Calculated properties

With HSE06 on r²SCAN geometries, we obtain for an H atom (neighbours In at 1.81 Å (which has 4 O), Zn at 1.88 Å (3 O); nearest O at 2.62 and 2.70 Å) at an O vacancy holding two H (charge 0; as two H on metals; the missing O was bonded to 2 In and 2 Zn; nearest metals In at 2.0 Å, Zn at 2.2 Å, In at 2.3 Å, Zn at 2.5 Å and Zn at 3.5 Å) in amorphous InGaZnO4 of low density (5.53 g/cm³) (remark: such values missed their lab check, which had only other elements; a learned potential made the glass) a ²H NMR quadrupolar coupling parameter C_Q of 0.054 MHz and an asymmetry ηQ of the quadrupole coupling tensor of 0.20.